First-principles data

At the rev-vdW-DF2 level, the band of the scissor of SiH2 bonded to Cl and Ge (one mode per cell) at the reacting site after the step SiH2Cl2(g) → SiH2Cl* + Cl* (at two bonded surface atoms (bare Ge and bare Ge)) on otherwise H-covered Si(110) (1.3 nm² cell) (remark: the product may have lower forms) shows a harmonic frequency of 891 cm^-1.

At the HSE06-D3(BJ) level, the band of the bend of OH bonded to Si (mixed with the motion of the slab's own bonds; Si-O stretch of OH bonded to Si; 8 modes per cell) on (101) surface of α-cristobalite SiO2 with 4.9 Q³ silanols/nm² (slab model with a cell area of 1.6 nm²) (remark: such values missed their lab check in r2SCAN+rVV10) shows a harmonic band position averaged over modes with intensities as weights of 957 cm^-1.